compound; space group; method; density ρ [g/cm³]; mean NN distance [Å]; a [Å]; b [Å]; c lattice constant [Å]; β angle of the conventional unit cell [degrees]
Al2InSe2S2; Cm; DFT-r2SCAN; 4.494; 2.523; 12.03; 3.656; 6.666; 99.69